First-principles data

At the HISS level, Cd2ZnS2Te in P3m1 shows a computed widest gap near the Fermi level of 0.877 eV and a computed gap between filled and empty levels of 0.877 eV.

At the GGA-PBEsol level, the (101) surface of Cr2CoB2 in P4/mbm (5.2 Å film) (remark: doubtful) shows a surface energy of 3.98 J/m2.

According to GGA-PBEsol, Cd substituting for Al (Cd_Al) (3-fold site) in Ga2AlN2As in P3m1 (1 in every 6 substituted) has a density of states within about 0.4 eV of the Fermi level of 0.099 states/eV per atom.

According to rVV10, WOBr2I2 in C2/m has a density of states within about 0.4 eV of the Fermi level of 0.310 states/eV per atom, a shear modulus (Hill average) of 17.55 GPa, a Young's modulus (Hill average) of 44.38 GPa and a Poisson's ratio (Hill average) of 0.264.